{"compound": "Cu2Pd3Mg", "space_group": "P-3m1, No. 164", "method": "rSCAN", "formation energy from the elements [eV atom⁻¹]": -0.39}
{"compound": "CoAs2O6", "space_group": "P-31m", "method": "LAK", "remark": "doubtful: it includes the strain energy of another functional's geometry", "formation energy from the elements [eV atom⁻¹]": -1.44}